Calculated properties

Cs2NbSCl5 (I4mm) by r2SCAN+rVV10 → formation enthalpy -1.94 eV/atom
Sc14ZrTi (Amm2) by r²SCAN → m(Zr) 0.04 μB, m(Ti) -0.84 μB
2H graphite (carbon) by r2SCAN+rVV10 → average Bader volume of C 8.7 Å3
Ba3SrIr2O9 (P-3m1) by r²SCAN → mean atoms-in-molecules (AIM) charge on Ba 1.60 e, mean atoms-in-molecules (AIM) charge on Sr 1.57 e, mean atoms-in-molecules (AIM) charge on Ir 2.02 e, mean atoms-in-molecules (AIM) charge on O -1.15 e
BaRuInP (P4/nmm) by r2SCAN+rVV10 → Ba 5p orbital occupancy per atom 6.0, centre of gravity of the occupied Ba 5p states with respect to the Fermi energy -14.07 eV, Ru 4d orbital occupancy per atom 7.6, centre of gravity of the occupied Ru 4d states with respect to the Fermi energy -2.92 eV, In 5s orbital occupancy per atom 1.3, centre of gravity of the occupied In 5s states with respect to the Fermi energy -5.32 eV
cadmium(II) telluride (Pbca) by HSE06 → theoretical minimum direct band gap 1.67 eV, theoretical E_gap with SO coupling 1.41 eV, theoretical minimum direct band gap with spin-orbit coupling 1.41 eV [lab value: CdTe (phase not stated): band gap = 1.5 eV (unstressed); CdTe (β, F-43m): band gap = 1.44 eV (300 K)]
Hf2Ir2Al (Immm) by r²SCAN → Hf 5d orbital occupancy per atom 2.9, centre of gravity of the occupied Hf 5d states with respect to the Fermi energy -2.88 eV, Ir 5d orbital occupancy per atom 8.0, centre of gravity of the occupied Ir 5d states with respect to the Fermi energy -3.41 eV, Al 3p orbital occupancy per atom 2.3, centre of gravity of the occupied Al 3p states with respect to the Fermi energy -3.81 eV
AuSbO4 (C2/c) by r²SCAN → elastic constant C11 87.5 GPa, elastic constant C12 42.8 GPa, elastic constant C13 20.5 GPa, elastic constant C22 41.8 GPa, elastic constant C23 16.5 GPa, elastic constant C33 115 GPa
CdAu2I4 (I-4) by r2SCAN+rVV10 → electron effective mass m* 0.20 m₀
Mg2UO2(PO4)2 (C2/m) by r²SCAN → nearest-neighbour P–O distance 1.53 angstrom, nearest-neighbour U–O distance 1.88 angstrom, nearest-neighbour Mg–O distance 2.05 angstrom
La2Au4Zn5 (Fmmm) by r²SCAN → imaginary part of the interband dielectric function at 0.5 eV 94, imaginary part of the interband dielectric function at 0.75 eV 60, imaginary part of the interband dielectric function at 1 eV 41, imaginary part of the interband dielectric function at 1.25 eV 33, imaginary part of the interband dielectric function at 1.5 eV 20, imaginary part of the interband dielectric function at 2 eV 17
Fe2NbSe3 (P21/m) by r2SCAN+rVV10 → mean atomic volume 20.5 Å³/atom